When a C atom (in C8H25N4Zr; bonded to 3 H and N; one of 8 alike) of reacted Zr(NMe2)4 (turned into C8H25N4Zr (with H from the slab, on O)) on (0001)-oriented crystalline SiO<sub>2</sub> (α-quartz) with 9.7 geminal surface hydroxyls per nm² (adsorbed at a surface density of 0.70 × 10¹⁴ per cm²) is calculated with PBEsol ΔSCF on r²SCAN+rVV10 geometries (remark: not checked against measurements; other products may be lower), the ΔE<sub>b</sub>(C 1s) vs. gas-phase Zr[N(CH3)2]4 (C bonded to 3 H and N) is -0.16 eV.